First-principles data

formula  symmetry  system  theory  Seebeck coefficient α (no doping, 300 K, 1/τ ∝ DOS) [uV/K]
SrSn2Sb2 (strontium tin antimonide)  R-3m  temperature: 300  scattering in proportion to the density of states in r²SCAN with spin-orbit coupling  49